DFT results

Within PET-OMat-S (machine-learned potential), Sr4Zn2SbAsBi2 (space group Cm) is found to have a bulk modulus of 31 GPa.

Within PBEsol, CdPSeTl (space group R3m) is found to have a bulk modulus of 53 GPa.

Pt3S8Sn (space group P-3m1) was studied in rVV10, where its bulk modulus equals 49 GPa.

Within LDA, ordered HgBr1.5I0.5 (space group Cm) is found to have a bulk modulus of 15 GPa.

Within PBEsol, GeO6PbTe (space group P312) is found to have a bulk modulus of 110 GPa.

Within PBEsol, AlAs2GaInP (space group Cm) is found to have a bulk modulus of 68 GPa.

Within GFN1-xTB (tight binding), S3SeTiW (space group P3m1) (remark: doubtful: it relaxed to a cell whose proportions differ from the given one's by over 8%) is found to have a bulk modulus of 59 GPa.

Within HISS, Br4I2Rb2Te (space group I4/m) is found to have a bulk modulus of 8 GPa.

Within r²SCAN, InN6Sc4Y (space group P-3m1) is found to have a bulk modulus of 199 GPa.

ordered Hf0.25Zr0.75B (space group Cm) was studied in MACE-MPA-0 (machine-learned potential), where its bulk modulus equals 141 GPa.

PtAu2Cu (space group Cmmm) was studied in EAM (force field), where its bulk modulus equals 183 GPa.

Li2RaPbSe4 (space group I-42m) was studied in PET-MAD-S 1.6 (machine-learned potential), where its bulk modulus equals 28 GPa.

Within SevenNet-l3i5 (machine-learned potential), Be2HgZnTe4 (space group Cm) is found to have a bulk modulus of 44 GPa.

Hf2SSe5Zr (space group Cm) was studied in PET-MAD-S 1.6 (machine-learned potential), where its bulk modulus equals 47 GPa.

Within MACE-MPA-0 (machine-learned potential), NbTa5 (space group P4/mmm) is found to have a bulk modulus of 193 GPa.

BeS2SeTeZn3 (space group Pmm2) was studied in PBEsol, where its bulk modulus equals 68 GPa.

Within LDA, BrHIY (space group P63mc) is found to have a bulk modulus of 34 GPa.

Within PBEsol, BaO18Pb2V6 (space group C2) is found to have a bulk modulus of 49 GPa.

Within PBEsol, ScYZr (space group P3m1) is found to have a bulk modulus of 59 GPa.

Within PBEsol, Y2TiNiCu2Al3 (space group Amm2) is found to have a bulk modulus of 102 GPa.

ordered Mg0.4Cd0.2Hg0.2Zn0.2Se (space group Cm) was studied in SevenNet-l3i5 (machine-learned potential), where its bulk modulus equals 46 GPa.

Al3InZn (space group Cm) was studied in PBEsol, where its bulk modulus equals 63 GPa.

Sn3NO4F3 (space group R3) was studied in PBEsol, where its bulk modulus equals 13 GPa.

ordered Mg0.2Zn0.2Cd0.6Te (space group P1) was studied in PBEsol, where its bulk modulus equals 42 GPa.